Calculated properties

Within PET-OMat-S (machine-learned potential), the neutral P_{As} defect (site 1 of 3) in monoclinic Al6PAs3Sb2 [Pm, No. 6] (24-atom cell, from the pure elements) is found to have a formation energy E_f of -0.21 eV.

monoclinic ordered WTe1.5S0.5 [Cm, No. 8] was studied in LDA (remark: doubtful: it includes the strain energy of another functional's geometry), where its enthalpy of formation equals -0.28 eV/atom.

Within HSE06, the (110) surface of MgNi2Sb [Fm-3m] (8.6 Å film) (remark: doubtful) is found to have an electronic density of states near the Fermi level (within about 0.2 eV) of 0.327 states/eV per atom.

trigonal Cd9AlZn14O24 [P31m, No. 157] was studied in HSE06, where its calculated maximum bandgap in the neighbourhood of the Fermi energy equals 0.635 eV and its calculated HOMO-LUMO gap equals 0.000 eV.

Within WC, a (10-10) film of SrLa2Cu6 (about 13 Å thick ({11-20} on the underlying hexagonal axes)) is found to have an electronic density of states near the Fermi level (within about 0.2 eV) of 0.733 states/eV per atom.

Within PBEsol, Cs3Rb2CuSb2 [R-3m] is found to have an elastic tensor component C44 of 4.43 GPa, a Poisson's ratio (Voigt–Reuss–Hill average) of 0.302, a longitudinal wave velocity of the polycrystalline aggregate of 2.327 km s⁻¹, a transverse sound velocity vt of the polycrystalline aggregate of 1.240 km s⁻¹ and a Debye temperature derived from elastic moduli of 120.2 K.

A neutral In vacancy in InGaAl2O6 [R-3] (40-atom cell) was studied in r2SCAN, where its total magnetic moment per cell equals 3 Bohr magnetons and its largest on-site spin moment equals 0.323 Bohr magnetons.

The neutral V_{Sn} defect (4-fold site) in trigonal PdAu3In3Sn3 [P3m1, No. 156] (30-atom cell, from the pure elements) was studied in r2SCAN, where its formation energy E_f equals 1.00 eV.